First-principles data

Q: What does hybrid DFT (HSE06) give for Si substituting for Co in L10 CoPt (space group P4/mmm) (1 in 16) (remark: doubtful: it includes the strain energy of another functional's geometry)?
A: The substitution energy is -1.67 eV.

Task: estimate the DFT (LDA) result for indium substituting for magnesium (InMg) (12-fold site) in hexagonal Mg2Rh (space group P-62m, No. 189) (substitution level 1/18) (remark: doubtful: it includes the strain energy of another functional's geometry).
Answer: substitution energy -0.13 eV